With a mean-field microkinetic model on r²SCAN+rVV10//rev-vdW-DF2 (worse than guessing on published processes), we obtain for thermal ALD of ZrSi2 on Si-terminated ZrSi2(021) (axes c < a < b) from Zr(CH3O)(MeCp)2(CH3), then Si2H6 (doses: 10 Pa for 2 s then 100 Pa for 10 s, with 5 s purges) (remark: this model missed its lab check; the model has no sink for the precursor's carbon, so any that stays limits growth; no growth of ZrSi2, with solid SiC favoured; that may be false, as this functional puts deposition too far uphill) a net growth per cycle (GPC) of Si at 100 °C of 0.00 atoms/nm², a net growth per cycle (GPC) of Zr at 100 °C of 0.00 atoms/nm², a net growth per cycle (GPC) of Si at 200 °C of 0.00 atoms/nm², a net growth per cycle (GPC) of Zr at 200 °C of 0.00 atoms/nm², a net growth per cycle (GPC) of Si at 300 °C of 0.00 atoms/nm² and a net growth per cycle (GPC) of Zr at 300 °C of 0.00 atoms/nm². Calculations on MoSi<sub>2</sub> thermal ALD with alternating MoF<sub>5</sub> and Si<sub>3</sub>H<sub>8</sub> pulses, MoF<sub>5</sub> first, on Si-terminated tetragonal MoSi<sub>2</sub>(112) (doses: 10 Pa for 2 s then 100 Pa for 10 s, with 5 s purges) with a mean-field microkinetic model on rev-vdW-DF2 (worse than guessing on published processes) (remark: this model missed its lab check; growth from the precursor alone may be false; saturation is unsure, as dense layers rebuild the surface; by-products leave only because the model's crowding weakens their binding; unlimited, CVD-like growth from an endless supply of gas, off the film's composition) yield a net growth per cycle (GPC) of Si at 200 °C of 0.26 atoms/nm². With a mean-field microkinetic model on r²SCAN+rVV10//rev-vdW-DF2 (worse than guessing on published processes), we obtain for TiSi<sub>2</sub> grown by thermal ALD on Si/Ti-terminated C54 TiSi<sub>2</sub>(131) (axes a < b < c) with a Ti(N(CH<sub>3</sub>)<sub>2</sub>)4 → SiH<sub>3</sub>Cl cycle (doses: 10 Pa for 2 s then 100 Pa for 10 s, with 5 s purges) (remark: this model missed its lab check; the model has no sink for the precursor's carbon, so any that stays limits growth; saturation is unsure, as dense layers rebuild the surface; no growth of TiSi2, with solid SiC favoured; that may be false, as this functional puts deposition too far uphill) a net growth per cycle (GPC) of Si at 100 °C of 0.00 atoms/nm², a net growth per cycle (GPC) of Ti at 100 °C of 0.00 atoms/nm², a net growth per cycle (GPC) of Si at 200 °C of 0.00 atoms/nm², a net growth per cycle (GPC) of Ti at 200 °C of 0.00 atoms/nm², a net growth per cycle (GPC) of Si at 400 °C of 0.0079 atoms/nm² and a net growth per cycle (GPC) of Ti at 400 °C of 0.00 atoms/nm². Calculations on TiCl<sub>4</sub>/Si<sub>2</sub>H<sub>6</sub> thermal ALD of Ti<sub>5</sub>Si<sub>3</sub> (TiCl<sub>4</sub> dosed first) on Si/Ti-terminated Ti<sub>5</sub>Si<sub>3</sub>(0001) (doses: 10 Pa for 2 s then 100 Pa for 10 s, with 5 s purges) with a mean-field microkinetic model on RPBE//rev-vdW-DF2 (worse than guessing on published processes) (remark: this model missed its lab check; some by-products' volatility is assumed; no growth of Ti5Si3; that may be false, as this functional puts deposition too far uphill; not yet steady) yield a net growth per cycle (GPC) of Si at 100 °C of 0.0053 atoms/nm² and a net growth per cycle (GPC) of Ti at 100 °C of 0.00 atoms/nm².